Computed values

Formula; Symmetry; Theory; Energy separation between the two highest valence bands [eV]
Cs2K3NaCl6; C2/m; r²SCAN+rVV10; 0.00
RhSbO4; Pnc2; r²SCAN; 0.57
monoclinic MgSbF₅; P2₁/c, No. 14; r²SCAN; 0.00
Fr2AgBiBr6; Fm-3m; r²SCAN+rVV10; 0.58
K2CdF4; Pbam; r²SCAN; 0.00
TaBr5; C2/m; r²SCAN+rVV10; 0.01
Li3Y2ScSe6; C2/m; r²SCAN; 0.00
orthorhombic LiNaB₄O₇; Fdd2, No. 43; r²SCAN; 0.00
C7H5Br2NO; P212121; r²SCAN+rVV10; 0.00
orthorhombic calcium indium oxide Ca₂In₂O₅; Ima2, No. 46; r²SCAN; 0.74
CsAg2F6; R-3; r²SCAN; 0.00
KSnO(AsO4); Pna21; r²SCAN; 0.00
orthorhombic rubidium potassium platinum sulfide RbKPtS₂; Imm2, No. 44; r²SCAN+rVV10; 0.97
monoclinic BiRb₂SbO₄; C2, No. 5; r²SCAN; 0.93
rhombohedral lithium bromide LiBr₃; R3̄m, No. 166; r²SCAN+rVV10; 0.00
tetragonal Zr-Pd-Bi compound Zr₃Pd₄Bi₄; I4̄2m, No. 121; r²SCAN; 0.00